DFT results

reconstructed bare monoclinic HfO$_2$(001) with O then replaced by S at 8.5 per nm², recoil ejection of Hf from the surface, single MD trajectory, 14.1 eV outward normal recoil of Hf (2 Hf-O, 4 Hf-S surface bonds, depth 1.38 Å below the top atom), cell area 1.06 nm², 0 K | r2SCAN molecular dynamics (remark: may be off, as the trajectory didn't conserve energy well) | gain in potential energy (at 123.25 fs): 7.94 eV | gain in potential energy (at 153.25 fs): 9.68 eV | gain in potential energy (at 204.25 fs): 10.20 eV | gain in potential energy (at 303.25 fs): 10.24 eV
Si0.5Ge0.5(100)-(2×1), with one H on each dimer atom, then modified (added HF: 2.4 per nm²), recoil ejection of F from the surface, kick along the outward normal to the F atom, which has 1 F-Si bond to the surface and is outermost, 1.22 nm² cell at 0 K, one trajectory after a recoil of 5.374 eV | r2SCAN molecular dynamics (remark: may be off, as the trajectory didn't conserve energy well) | gain in potential energy (at 7.6 fs): 1.20 eV | gain in potential energy (at 16.44 fs): 2.47 eV | gain in potential energy (at 32.94 fs): 2.93 eV | gain in potential energy (at 112.44 fs): 4.30 eV
amorphous SiO$_2$ with fluorine, reconstructed, one impact of a neutral 25 eV Xe atom, polar angle 0°, aim 0.1 Å from highest Si, trajectory clearing F at 0.8 Å above the top by 0.89 Å and Si at 0.4 Å below the top by 0.10 Å, T$_{slab}$ = 0 K, depth origin at the host's highest atom, positive downward | r2SCAN molecular dynamics (remark: the total energy wasn't well conserved; one trajectory, not a mean; a learned potential made the glass) | gain in potential energy (at 1.3 fs): -0.02 eV | gain in potential energy (at 11.6 fs): 0.06 eV | gain in potential energy (at 22.4 fs): 0.86 eV | gain in potential energy (at 33.6 fs): 3.47 eV | gain in potential energy (at 46.3 fs): 4.48 eV | gain in potential energy (at 62.8 fs): 10.79 eV